DFT results

Task: estimate the r2SCAN result for BaNi5Sn2 (Immm).
Answer: bulk resistivity times mean free path along the axis where the product is largest 17.4 ×10⁻¹⁶ Ω m² and degree of spin polarization of the current 1 %

Task: estimate the HSE06 result for Sr2Pd3PtBi4 (P-4m2).
Answer: calculated band gap including spin-orbit coupling 0.00 eV